DFT results

| compound | case | method | remark | ⁷¹Ga quadrupolar coupling constant C_Q [MHz] |
|---|---|---|---|---|
| low-density amorphous InGaZnO4 (5.24 g/cm³) | Ga atom (bonded to 4 O; 2.24 Å from the defect) at an O vacancy (charge +2; the missing O was bonded to 1 In and 2 Ga; nearest metals Ga at 1.9 Å, Ga at 2.2 Å, In at 2.7 Å, Ga at 3.2 Å and Zn at 3.5 Å) | LAK on r2SCAN geometries | such values missed their lab check; a learned potential made the glass | 16.9 |